r2SCAN+rVV10 gives Ni4Cd3Al (I4/mmm) an atomic volume of 13.8 Å³/atom.

HSE06 hybrid DFT gives MnHgF2 (C2/m) (+2% biaxial strain in the (001) plane) a maximum local spin moment of 4.649 μB.